Calculations on MgZrAu2 [Fm-3m] with DFT (r2SCAN) yield a bulk modulus B0 of 127 GPa.